Calculated properties

r2SCAN+rVV10 gives a surface Mo atom (bonded to 10 Mo, and to Cl of the adsorbate; level with the adsorbate-free surface's top heavy atom; one of 5 alike) beside the adsorbed product of the step TiCl4 → TiCl3* + Cl* on Mo(110) (clean surface) (adsorbed at a surface density of 0.89 × 10¹⁴ per cm²) (remark: the product may have lower forms) a shortest Mo–Mo bond length of 2.67 Å, a largest bond length d(Mo–Mo) of 3.19 Å and a substrate–adsorbate bond distance d(Mo–Cl) of 2.87 Å.